When an isolated slab with 8 metal-atom layers built from bulk P21/c Hf0.5Zr0.5O2 in the (-111) orientation (Hf and Zr in alternate planes, with 4 × (O replaced by 2 F) on each face per 44 Å² cell) is calculated with r2SCAN on r2SCAN+rVV10 geometries (remark: not checked against measurements), the magnitude of the vacuum-level offset between the two faces is 0.01 eV.